{"formula": "α-alumina", "sg": "R-3c", "case": "H-C pair (H_i–C_O), charge +3, atom: Al with 5 O at 1.79 to 1.92 Å and 1 H at 1.82 Å, 1.8 Å from the defect", "xc": "r²SCAN", "ground-state Bader charge of Al [e]": 2.50, "change in Al Bader charge relative to the perfect crystal [e]": -0.01}